Simulation summary

(010)-oriented LiCaGaN2 surface (P21/c, #14), 13.8 Å thick | r²SCAN | ionization potential: 4.00 eV
AgHS (Aem2, #39), freestanding sheet, layer count 1 | HSE06+D3 | ionization potential: 6.18 eV
(100)-oriented Hf2N2O surface (C2/m, #12), 17.7 Å thick | GGA-PBEsol | ionization potential: 4.87 eV
(010)-oriented ordered Mg0.25Cd0.75S0.25Se0.75 surface (Cm, #8), 10.6 Å thick | HSE06 | ionization potential: 6.48 eV
(100)-oriented CaC2-type barium peroxide surface, 20.8 Å thick | TASK | ionization potential: 3.11 eV
BaCeN2 (P63/mmc), (11-20) surface, 9.1 Å film | r²SCAN | ionization potential: 1.76 eV
(010)-oriented BaO3 surface (Aea2, #41), 14.3 Å thick | HSEsol+SOC | ionization potential: 5.31 eV
(100)-oriented CuBiS2 surface (Fdd2, #43), 9.5 Å thick | HSE06 | ionization potential: 5.00 eV
LaInOSe2 (P4/nmm), (100) surface, 8.2 Å film | r2SCAN+D4 | ionization potential: 4.86 eV
Sn2PtS6 (C2/m), sheet, 1 layer | rev-vdW-DF2 | ionization potential: 6.48 eV
Al2BP2As (P3m1), (11-20) surface, 3.7 Å film | TPSS | ionization potential: 5.63 eV
MgCu2Se2, (11-20) surface slab, ≈8-Å-thick layer, indices in the ordered crystal's lattice basis | HSE12 | ionization potential: 5.58 eV